DFT results

DFT-r2SCAN predicts that a sheet of GeSe2 (+3.2% biaxial strain in its plane) has a strain-induced change in total energy of 21.23 meV per atom and an average in-plane stress (tensile positive) of 2.914 N/m. PET-OMat-S (machine-learned potential) predicts that rutile GeO2 [P42/mnm] (uniaxial strain ∥ [110]: -0.75%) has a strain-induced change in total energy of 0.659 meV per atom and a σ_uniaxial (tensile > 0) of -2.865 GPa. DFT-PBEsol predicts that HfO6Pb2Sn [Pmm2] (ε_biax = +3.6% in the (001) plane) has a strain-induced change in total energy of 29.06 meV per atom and an average of the two in-plane principal stresses (tension taken as positive) of 9.093 GPa. MACE-MPA-0 (machine-learned potential) gives CMoN3Ti3 [Amm2] ((001) plane strained biaxially by -3%, remaining dimensions unchanged) a strain-induced change in total energy of 43.48 meV per atom and an average of the two in-plane principal stresses (tension taken as positive) of -26.72 GPa. PET-OMAD-S (machine-learned potential) predicts that fluorite-type CoSi2 (uniaxially strained by +1% along [111], zero transverse strain) has a strain-induced change in total energy of 1.232 meV per atom and a σ_uniaxial (tensile > 0) of 3.224 GPa. DFT-r2SCAN gives BaBiHfNaO6 [F-43m] (uniaxial strain ∥ [110]: -0.75%) a strain-induced change in total energy of 0.530 meV per atom and a σ_uniaxial (tensile > 0) of -1.635 GPa. GFN1-xTB (tight binding) predicts that Al3As6BGa2 [P3m1] (+2.25% [11-20]/[1-100] shear strain) has a strain-induced change in total energy of 0.913 meV per atom and a τ_shear of 0.647 GPa. PET-OMAD-S (machine-learned potential) gives anatase O2Ti ((100) plane strained biaxially by +3%, remaining dimensions unchanged) a strain-induced change in total energy of 23.82 meV per atom and an average of the two in-plane principal stresses (tension taken as positive) of 10.37 GPa. DFT-PBE predicts that AlGa5Sb6 [C222] ((001) plane strained biaxially by -4.5%, remaining dimensions unchanged) has a strain-induced change in total energy of 44.89 meV per atom and an average of the two in-plane principal stresses (tension taken as positive) of -5.845 GPa. MACE-MPA-0 (machine-learned potential) predicts that AuLiO [Fddd] (uniaxial strain ∥ [100]: -0.75%) has a strain-induced change in total energy of 0.203 meV per atom and a σ_uniaxial (tensile > 0) of -0.657 GPa. AM05 predicts that MoW [Cmmm] (uniaxial strain ∥ [001]: +1.6%) (remark: doubtful) has a strain-induced change in total energy of 4.345 meV per atom. PET-OMAD-S (machine-learned potential) gives MnP-type GeRh (+3.6% [001]/[010] shear strain) a strain-induced change in total energy of 4.022 meV per atom and a τ_shear of 2.459 GPa.